DFT results

- elementary step cyclo[CH(CH$_{2}$CH$_{3}$)CH$_{2}$CH$_{2}$CH$_{2}$CH$_{2}$]_ads → cyclo[C(CH$_{2}$CH$_{3}$)CH$_{2}$CH$_{2}$CH$_{2}$CH$_{2}$]_ads + H_ads at the Al-terminated RuAl(100) surface: r2SCAN+rVV10//rev-vdW-DF2 (remark: the same calculation in rev-vdW-DF2 missed its lab check) forward barrier E$_{a}$,fwd, referenced to the adsorbed reactant 1.65 eV, transition-state energy relative to the gas-phase reactant 1.08 eV
- surface reaction of acac ligands with adsorbed NH$_{3}$ to adsorbed Hacac and NH$_{2}$ on Ru(10-11), Hacac: acetylacetone (enol), acac: acetylacetonate: harmonic transition-state theory on r2SCAN+rVV10//rev-vdW-DF2 (remark: the same calculation in rev-vdW-DF2 missed its lab check on barriers) lg(k$_{f}$/s⁻¹) at 200 °C, site-normalised, unit coverages -1.0, lg(k$_{f}$/s⁻¹) at 300 °C, site-normalised, unit coverages 1.3, lg(k$_{f}$/s⁻¹) at 400 °C, site-normalised, unit coverages 2.9, log10 of the site-normalized backward rate constant in s⁻¹ at unit coverages, 300 °C 6.4
- perovskite CaTiO3 with 4 Hf for Ti in 8 formula units, one quasi-random cell, stress-free: LDA (remark: not checked against measurements) ΔE vs. 0.5 CaTiO$_{3}$ (perovskite) + 0.5 CaHfO$_{3}$ (perovskite) 83.8 meV per formula unit
- Pca2_1 ZrO$_{2}$ (011) slab in vacuum (8 cation layers), polarization along c, H$_{2}$O adsorbed on both sides, 3 per side per 38 Å² surface cell: r2SCAN+rVV10 (remark: not checked against measurements) relaxation of the metal-layer spacing d_1,2 compared with the bulk crystal (first layer on the positive side of the polarization) -7.8 %, relaxation of the metal-layer spacing d_2,3 compared with the bulk crystal (first layer on the positive side of the polarization) 3.1 %, relaxation of the metal-layer spacing d_3,4 compared with the bulk crystal (first layer on the positive side of the polarization) 0.7 %, relaxation of the metal-layer spacing d_4,5 compared with the bulk crystal (first layer on the positive side of the polarization) 0.9 %, relaxation of the metal-layer spacing d_5,6 compared with the bulk crystal (first layer on the positive side of the polarization) 0.6 %, relaxation of the metal-layer spacing d_6,7 compared with the bulk crystal (first layer on the positive side of the polarization) -1.1 %
- amorphous Al$_{2}$O$_{3}$ surface bearing 7.2 OH groups per nm², MoCl5 adsorbed on a full inhibitor layer of 1-octanethiol (bound by OctSH + OH* → C8H17S* + H2O; 4.5 per nm²), less one molecule per cell,, 1.11 nm² periodic slab model: r2SCAN+rVV10 (remark: not checked against measurements; includes a rearrangement of the surface; one patch of a glass that a learned potential made; the slab has a lower form) E$_{ads}$ of the molecule (negative = bound) -1.39 eV
- cyclo-CH$_{2}$CH$_{2}$CH$_{2}$CH$_{2}$CH$_{2}$CH$_{2}$_ads at the Ir(211) surface: r2SCAN+rVV10//rev-vdW-DF2 (remark: the same calculation in rev-vdW-DF2 missed its lab check on binding energies) ΔG$_{ads}$ (harmonic approximation, 200 °C, 10 Pa) 0.02 eV, ΔG$_{ads}$ (harmonic approximation, 300 °C, 10 Pa) 0.25 eV, ΔG$_{ads}$ (harmonic approximation, 400 °C, 10 Pa) 0.47 eV
- polar orthorhombic (Pca21) Hf$_{0.5}$Zr$_{0.5}$O$_{2}$ with B on 12.5% of the cation sites and compensating vacancies on 3.12% of the O sites, stress-free, Hf$_{14}$Zr$_{14}$B$_{4}$O$_{62}$ SQS supercell, one configuration: r2SCAN+rVV10 one third of the trace of the static dielectric tensor at fixed strain 22.1, static k value along the long a-axis at fixed strain 18.6, static dielectric tensor component ε$_{22}$ at constant strain 22.2, static dielectric constant along the polar c axis at fixed strain 25.6
- OSG (SiCOH) with one methyl group per Si atom (modeled as Si$_{22}$C$_{22}$O$_{33}$H$_{66}$), one HF molecule, bottleneck geometry for a single cell: centre to nearest atom of the empty glass 1.89 Å, shortest guest–glass separation H···H 2.02 Å: transition-state theory on r2SCAN+rVV10 (remark: not checked against measurements; the glass is a bond-switching model; may hold only below about 10^3 Pa; a lower path may be missing; the top is approximate, as no saddle converged; uncertain by an order of magnitude or more; a real film may be far more permeable) common logarithm of that cell's permeation coefficient in mol/(m s Pa) for a dilute gas at 25 °C -10.9
- cyclo-C(C)CHCHCHCH_ads at the Mo(110) surface: RPBE//rev-vdW-DF2 (remark: the same calculation in rev-vdW-DF2 missed its lab check) ΔE$_{form}$ (ref. CH$_{4}$(g) and H$_{2}$(g)) 7.01 eV
- gas-phase dissociative ionization e⁻ + Zr(NEt2)2 → Zr(NEt2) + NEt2⁺ (rearranged) + 2 e⁻: PBE0-D3(BJ)//ωB97X-D3(BJ) (remark: not checked against measurements; a ground state's spin is unsure) 0 K thermochemical threshold energy 9.05 eV
- Ti(N(CH$_{3}$)$_{2}$)4* on Al-terminated Al$_{3}$Ti(110): r2SCAN+rVV10//rev-vdW-DF2 (remark: the same calculation in rev-vdW-DF2 missed its lab check) binding energy to the surface (negative if bound) -1.70 eV, ΔE$_{f}$ [Ti(s), CH$_{4}$(g), NH$_{3}$(g), H$_{2}$(g) reference] 4.98 eV
- CH3N(CH3)CH2C(CH3)O adsorbed on Al/Ni-terminated NiAl(110): detailed balance with unit sticking on optB88-vdW//rev-vdW-DF2 (remark: the same calculation in rev-vdW-DF2 missed its lab check on binding energies) log₁₀ of the desorption rate coefficient in s⁻¹ at 200 °C 3.0, log₁₀ of the desorption rate coefficient in s⁻¹ at 300 °C 6.0, log₁₀ of the desorption rate coefficient in s⁻¹ at 400 °C 8.1
- TiN(111) slab capped by a complete layer of NH in place of the next N plane, adsorbed product of the step N-H* + HfCl4 → N-HfCl3* + HCl, areal coverage of 1.08 per square nanometer: r2SCAN on r2SCAN+rVV10 geometries (remark: an idealized termination; the product may have lower forms) work function (WF) of the surface with the adsorbed species 5.22 eV
- B substituting for Si at the coincidence interface of B20 CoSi(001) with Ta-terminated WC-type TaN(0001), substituting on the most compressed Si site, one solute atom per 1.54 nm², matched at 8:21 surface cells, rotated by 0°, TaN strained by -0.5% and -1.5%: r2SCAN (remark: not checked against measurements; an idealized interface, with no sites tried inside the TaN; the host has moments that may be an artifact; the interface was relaxed in a higher electronic state) bulk-to-segregation-site energy difference for the solute, substitutional in bulk CoSi as reference (negative = exothermic segregation) -0.54 eV
- a-InGaZnO$_{4}$:H_i, average over sites: HSE06 (remark: a learned potential made the glass; probably too shallow; leaves out levels buried in the valence band, so may be too shallow) E$_{KS}$(H, occupied) − E$_{C}$ at charge state -1 -2.04 eV
- Mo in place of one Nb atom 0.7 Å below the Si-terminated NbSi2(10-12) surface: rev-vdW-DF2 perpendicular height of molybdenum measured from the outermost atoms of the clean surface -0.88 Å, off-site displacement of Mo 0.13 Å, closest molybdenum–silicon contact distance 2.49 Å, net Bader charge of Mo 0.17 e, maximal displacement magnitude among host atoms 0.12 Å
- zincblende SiGe (F-43m), P–vacancy defect pair (P$_{Ge}$–V$_{Si}$), ordered alloy, lowest-energy configuration for each charge state: HSE06 (remark: not checked against measurements) lowest of the three principal elastic dipole components, charge +1, Fermi level pinned to the VBM (positive = lattice dilation) -14.2 eV, intermediate principal component of the defect elastic dipole in charge state +1, Fermi energy at the valence-band maximum, positive for a defect that expands the host -13.1 eV, largest principal value of the elastic dipole tensor in charge state +1 with the Fermi level at the VBM (positive for lattice expansion) 5.4 eV
- bare Ta(110) surface, O atom (in CH3O; bonded to C, and to 3 Ta of the surface) of reacted MeOH (split into CH3O (on Ta) and H (on Ta)), areal coverage of 0.81 per square nanometer: PBEsol ΔSCF on r2SCAN+rVV10 geometries (remark: other products may be lower) O 1s core-level binding energy relative to E$_{F}$ (calibrated against one experimental peak) 532.64 eV
- ZnO, Mg–Sn defect pair (Mg$_{Zn}$–Sn$_{Zn}$), charge +2, atom: Sn with 4 O at 1.97 to 1.99 Å, part of the defect: HSE06 ΔSCF on r2SCAN geometries (remark: such values missed their lab check, which had only other elements) Sn 3d XPS chemical shift vs. Sn on the Zn site (q = +2) 0.00 eV
- NiSi (Pnma), C randomly substituted for Si, defect-to-lattice-site ratio 6.2:100, corresponding to 12% of the silicon positions: PBEsol typical nearest-neighbor distance d(C–C) 3.01 Å, typical nearest-neighbor distance from C to Si 2.75 Å, typical nearest-neighbor distance from C to Ni 1.94 Å, typical nearest-neighbor distance d(Si–Si) 2.61 Å, typical nearest-neighbor distance from Si to Ni 2.27 Å, typical nearest-neighbor distance d(Ni–Ni) 2.52 Å
- polar orthorhombic (Pca21) ZrO$_{2}$ with Nd on 6.25% of the cation sites and compensating vacancies on 1.56% of the O sites, film orientation (001), biaxial strain +2%, alloy model: one Zr$_{30}$Nd$_{2}$O$_{63}$ SQS, domain state: single, tensor axes: 1 = long axis, 3 = P direction from the fluorite reference: r2SCAN (remark: not checked against measurements) effective piezoelectric coefficient d$_{33}$,f of a clamped film along the film normal -6.74 pm/V
- zinc-blende InP (F-43m), Ti on In's site, in its lowest form at each charge: r2SCAN lowest principal value of the force dipole tensor at defect charge q = 0 (positive when it dilates the crystal) -2.9 eV, middle principal value of the elastic dipole tensor P$_{ij}$ at q = 0 (positive = expands the crystal) -2.9 eV, maximum eigenvalue of the elastic dipole tensor P$_{ij}$ for q = 0 (positive = expansive) -1.8 eV
- the aqueous half-reaction [Ir(NH3)4(H2O)2]⁴⁺ + e⁻ ⇌ [Ir(NH3)4(H2O)2]³⁺: PBE0-D3(BJ)/SMD//B3LYP-D4 with 12 explicit outer waters (remark: the method's mean absolute error on like measurements is 0.19 V) standard reduction potential vs. SHE 3.21 V
- the gas-phase reaction AsH2(iBu) → AsH + isobutane: transition-state theory on ωB97M(2)//PBE0-D3(BJ) (remark: not checked against measurements; the products need a change of spin) log10[k∞(200 °C)/s⁻¹] -9.1, log10[k∞(300 °C)/s⁻¹] -5.2, log10[k∞(400 °C)/s⁻¹] -2.5